Computed values

crystal & space group & system & method & result \\
\hline
intermetallic Ta2AgCu & No. 99 & - & r²SCAN & density of states within about 0.2 eV of the Fermi level 0.843 states/eV per atom; mean Fermi velocity 3.876 10⁵ m/s; Drude plasma energy (mean over directions) 5.246 eV; Drude plasma energy (in the basal plane) 5.837 eV; Drude plasma energy (along c) 3.797 eV; resistivity times mean free path, ρλ (mean over directions) 8.537 10⁻¹⁶ Ω m² \\
C15 NbCr2 & Fd-3m & - & HSE06 & density of states within about 0.2 eV of the Fermi level 0.551 states/eV per atom \\
MnP-type PdSi & - & -1% biaxial strain in the (001) plane & r2SCAN+SOC & density of states within about 0.2 eV of the Fermi level 0.264 states/eV per atom; energy relative to the unstrained cell 2.096 meV/atom; mean in-plane stress, positive in tension -2.296 GPa \\
intermetallic MgTiZn6 & No. 123 & - & MS-B86bl & density of states within about 0.2 eV of the Fermi level 0.586 states/eV per atom \\
calcium rhodium cobalt phosphide (CaRhCoP2) & No. 119 & +4.5% shear strain between [110] and [001] & PBEsol+SOC & density of states within about 0.2 eV of the Fermi level 0.608 states/eV per atom; largest spin moment on one atom 0.676 μB; largest orbital moment on one atom, in size 0.006 μB \\
NbMoSe3Te & P3m1 & - & r²SCAN & density of states within about 0.2 eV of the Fermi level 0.507 states/eV per atom \\
intermetallic HfAuZn2 & No. 225 & - & r²SCAN & density of states within about 0.2 eV of the Fermi level 0.503 states/eV per atom; mean Fermi velocity 4.712 10⁵ m/s; Drude plasma energy (mean over directions) 4.847 eV; resistivity times mean free path, ρλ (mean over directions) 11.95 10⁻¹⁶ Ω m² \\
MnFe2Si & Fm-3m & +3.6% shear strain between [110] and [001] & PBEsol & density of states within about 0.2 eV of the Fermi level 0.995 states/eV per atom; mean Fermi velocity 1.330 10⁵ m/s; spin polarisation near the Fermi level 98.05 %; largest spin moment on one atom 2.399 μB; energy relative to the unstrained cell 7.896 meV/atom; shear stress 6.684 GPa \\
intermetallic VMo5 & No. 65 & - & HSE06 & density of states within about 0.2 eV of the Fermi level 0.429 states/eV per atom \\
intermetallic NiRh2Zn3 & No. 123 & on the lattice of NiAu2Zn3 & r2SCAN+SOC & density of states within about 0.2 eV of the Fermi level 0.549 states/eV per atom \\
HfVS2Te2 & P-6m2 & on the lattice of HfMoS2Te2 & rVV10 & density of states within about 0.2 eV of the Fermi level 0.497 states/eV per atom; spin polarisation near the Fermi level 13.51 %; largest spin moment on one atom 0.979 μB \\
intermetallic SrMg4Sc & No. 216 & +2.4% uniaxial strain along [110], other dimensions held & PBEsol & density of states within about 0.2 eV of the Fermi level 0.898 states/eV per atom; energy relative to the unstrained cell 3.156 meV/atom; uniaxial stress, positive in tension 1.488 GPa \\